DFT results

Compound & Symmetry & Case & Theory & Computed ΔE (lowest direct gap − fundamental gap, free-standing 1L) [eV] & Ionisation energy of a free-standing layer [eV] & Vacuum potential step across an isolated monolayer [eV] & Computed bulk-to-monolayer band-gap widening [eV] & Areal magnetization of an isolated monolayer [μB per nm²] \\
\hline
Te$_2$SeO$_7$ & Pmn2$_1$, No. 31 & orbitals: O Se Te & r2SCAN+D3 & 0.23 & 8.50 & 0.00 & 0.07 & 0 \\
Sb$_2$Si$_3$O$_9$ & P6$_3$/m, No. 176 & - & r2SCAN+rVV10 & 0.00 & 6.66 & 0.00 & 0.82 & 0 \\
MnGe$_2$I$_6$ & P$\bar{3}$1m, No. 162 & - & r2SCAN+U+rVV10 & 0.23 & 6.05 & 0.00 & 0.15 & 10.9 \\
LuBiTe$_3$ & R3m, No. 160 & - & r2SCAN+rVV10 & 0.00 & 5.72 & 1.23 & 0.24 & 0 \\